Simulation summary

At the DFT-r2SCAN level, WNbAl6 [#12] (pressurized to 8 GPa) shows a density of states within about 0.2 eV of the Fermi energy of 0.365 states/eV per atom.
At the DFT-r2SCAN level, Mo2AsP [P-6m2] (on the lattice of Ta2AsP) shows a density of states within about 0.2 eV of the Fermi energy of 0.465 states/eV per atom and a Fermi velocity averaged over the Fermi surface of 5.351 10⁵ m/s.